Simulation summary

Fe2Pt2PdNi (space group Cm), (010) surface, 3.8 Å film by PBEsol → density of states within about 0.2 eV of the Fermi energy 1.133 states/eV per atom, electron spin polarization in an energy window around E<sub>F</sub> -61.25 %, maximum site-projected spin moment 3.183 μB